DFT results

Calculations on Zr2Ni2SnSb (I-42d, #122) with r2SCAN yield a states at the Fermi level of 0.40 per eV per atom. Measurements on MgF2 (rutile type, P42/mnm) find a Debye temperature of 602 K (derived from elastic constants). Measurements on MgF2 (rutile, P42/mnm) find a longitudinal speed of sound of 7.41 km/s (polycrystal, 298 K, ultrasonic pulse) and a transverse speed of sound of 4.164 km/s (polycrystal, 298 K, ultrasonic pulse). With r2SCAN, we obtain for MgF2 (Pbcn, #60) a bulk over shear modulus of 1.91, a longitudinal sound speed of 7.32 km/s, a transverse sound speed of 4.06 km/s, a mean sound speed of 4.52 km/s, a Debye temperature of 611 K and a minimum lattice thermal conductivity of 1.8 W/(m K).